Calculated properties

TiN(111) with NH adsorbed at 100% of the lattice positions that the next N atoms would occupy, N atom (in C7H13N2Ti; bonded to 2 C and Ti; accepting an H bond from N) of the adsorbed product of the step N-Ti(C5H5)(NMe2)2* + NH3 → N-Ti(C5H5)(NH2)(NMe2)* + HNMe2 (earlier: TiCp(NMe2)3 binds at N-H and loses NMe2 as HNMe2), at a coverage of 1.08/nm² | PBEsol ΔSCF on r²SCAN+rVV10 geometries (remark: its lab check passed, but had no case like this; an idealized termination; the product may have lower forms; the hole is probably overscreened in this small cell) | N 1s core-level binding energy relative to EF (calibrated against one experimental peak): 398.56 eV | N 1s BE shift from the substrate signal: 1.12 eV
hydroxylated α-cristobalite SiO2(101) (single silanols, 4.9 OH/nm²), N atom (in NH; bonded to H, and to O of the surface; accepting an H bond from O) of reacted atomic N (turned into NH (with H from the slab, on O)), at a coverage of 0.61/nm² | PBEsol ΔSCF on r²SCAN+rVV10 geometries (remark: its lab check passed, but had no case like this; other products may be lower; less sure, as electrons probably drifted into a level that the hole pulls down; about the mean of a spin-split line) | N 1s binding energy (referenced to the vacuum level of the adsorbate-free surface, calibrated to one measured line): 406.75 eV
beta-Si3N4 (10-10) (clean surface), surface N atom (bonded to 3 Si; 2.0 Å below the adsorbate-free surface's top heavy atom) beside reacted acetylacetone (enol) (split into C5H7O2 (on Si) and H (on N)), at a coverage of 0.76/nm² | PBEsol ΔSCF on r²SCAN+rVV10 geometries (remark: its lab check passed, but had no case like this; other products may be lower) | N 1s binding energy (referenced to the vacuum level of the adsorbate-free surface, calibrated to one measured line): 403.22 eV | N 1s BE shift from the substrate signal: -0.44 eV